Calculated properties

r2SCAN+rVV10 run on MnSI in Pmmn finished: E_form = -0.75 eV/atom